| Compound | Space group | Case | Theory | Remark | Computed bandgap energy [eV] | experiment |
|---|---|---|---|---|---|---|
| tetragonal IrPt4 | I4/m, no. 87 | - | HSE06 | - | 0.00 | - |
| Al4GaP4As | Imm2 | - | GW (G₀W₀@r²SCAN) | - | 2.37 | - |
| Mg5SSe4 | I4/mmm | -0.75% biaxial strain in the (001) plane | GW (G₀W₀@r²SCAN) | - | 3.31 | - |
| tetragonal LiSbTe2 | P4mm, no. 99 | - | HSE06 | doubtful: the gap is so narrow that the bands may be crossed or inverted | 0.14 | - |
| trigonal Se6TaTiZr | P3m1, no. 156 | +1.5% (0001) biaxial strain | SCAN | - | 0.00 | - |
| rhombohedral Ag2MgSr | R-3m, no. 166 | - | HISS | - | 0.00 | - |
| Sc4Mo2AsTe | Cmmm | - | HISS | - | 0.00 | - |
| tetragonal Co2Ir3 | I4/mmm, no. 139 | - | HSE06 | - | 0.00 | - |
| cubic AsBa2LuO6 | Fm-3m, no. 225 | - | vdW-DF2 | - | 2.01 | - |
| trigonal Hf2Pt9Ti | P-3m1, no. 164 | - | LDA | - | 0.00 | - |
| orthorhombic C2Ge6PbSi7 | Imm2, no. 44 | +0.8% axial strain in the [001] direction | PBEsol | - | 0.00 | - |
| ZrWMo2 | Fm-3m | - | HSE06 | - | 0.00 | - |
| tetragonal InRh2Zn | P4/mmm, no. 123 | -2% (110) biaxial strain | HISS | - | 0.00 | - |
| SrMgAgSn2 | I-4m2 | +3% uniaxial strain along [001], other dimensions held | HSE03 | - | 0.00 | - |
| Ag | Fm-3m | +1.6% uniaxial strain along [111] | v2-sregTM | - | 0.00 | unstrained Ag (Fm-3m): band gap = 0 eV (a metal, no gap) |
| monoclinic K2SSbScTe3 | Pm, no. 6 | - | optB88-vdW | - | 1.47 | - |